According to r2SCAN, NiRu₃As₆P₂ (space group P2/m) has a reflectance (450 nm) of 46 %, a reflectance (550 nm) of 46 %, a reflectance (633 nm) of 45 % and a reflectance (650 nm) of 44 %.

At the HSE06 level, ZnHfN2 (space group I41/amd) shows a theoretical band gap of 2.13 eV.

At the r2SCAN level, Ag₂Ta₂O₇ (space group Fd3̄m) shows a states at the Fermi level per eV per atom of its element (Ag 4d) of 0.45, a states at the Fermi level per eV per atom of its element (Ta 5d) of 0.020 and a states at the Fermi level per eV per atom of its element (O 2p) of 0.35.

According to r2SCAN, TlAgBaF₆ (space group P312) has an electrons per atom (filled shells, Ba 5p) of 5.9, a band centre from the valence band top (filled shells, Ba 5p) of -10.84 eV, an electrons per atom (filled shells, F 2p) of 5.7 and a band centre from the valence band top (filled shells, F 2p) of -3.53 eV.

At the r²SCAN shifted to the HSE06 gap level, HoIrF₇ (space group P2₁) shows a refractive index at long wavelengths of 1.66, an electronic permittivity of 2.74, a refractive index at 589 nm of 1.91, a birefringence at long wavelengths of 0.086, a birefringence at 589 nm of 0.231 and an onset of direct absorption at 1 per μm of 2.19 eV.

According to r2SCAN, Ni₂CuZn₃ (space group P4/mmm) has a wavelength (dip in reflectance) of 400 nm and a reflectance (dip in reflectance) of 38 %.

At the r2SCAN level, Ag₃AuZn (space group C2/m) shows a shear modulus of 28.8 GPa, a Young's modulus of 79.4 GPa, a Poisson ratio of 0.38, a density of 11.7 g/cm³, a hydrostatic bulk modulus of 111 GPa and a universal anisotropy index of 1.7.

At the r2SCAN level, Co6GeSi (space group P4/mmm) shows a resistivity times mean free path along worst axis of 12.0 ×10⁻¹⁶ Ω m² and a spin polarisation of current of 91 %.

According to r²SCAN+rVV10, Fr₂OsBr₆ (space group Fm3̄m) has a nearest neighbours (Os–Br) of 2.50 Å and a nearest neighbours (Fr–Br) of 3.79 Å.

According to r2SCAN, SrS₃O₁₀ (space group P2₁/c) has an electrons per atom (filled shells, S 3p) of 1.4, a band centre from the valence band top (filled shells, S 3p) of -6.45 eV, an electrons per atom (filled shells, O 2p) of 4.8 and a band centre from the valence band top (filled shells, O 2p) of -2.98 eV.

At the r²SCAN+rVV10 level, cesium dichloroiodate (space group R3̄m) shows an electrons per atom (filled shells, Cs 5p) of 6.0, a band centre from the valence band top (filled shells, Cs 5p) of -6.81 eV, an electrons per atom (filled shells, I 5p) of 4.8, a band centre from the valence band top (filled shells, I 5p) of -1.30 eV, an electrons per atom (filled shells, Cl 3p) of 5.5 and a band centre from the valence band top (filled shells, Cl 3p) of -1.98 eV.

According to r²SCAN+rVV10, C₆H₆O₄ (space group P2₁/m) has a theoretical band gap of 4.33 eV.

According to r2SCAN, AuIn₆Ge₂ (space group P6̄2m) has a mean Bader charge (Au) of -1.08 e, a mean Bader charge (In) of 0.37 e and a mean Bader charge (Ge) of -0.58 e.

At the r2SCAN level, Ti4Ir3Cu (space group Fmmm) shows a bulk modulus of 216 GPa.

According to r²SCAN+rVV10, La₄CoBiSb (space group Cmcm) has a net moment of 0.00 μB per atom.

At the r2SCAN level, CrNi₁₅Al₄ (space group P4/mmm) shows an energy of formation of -0.34 eV per atom.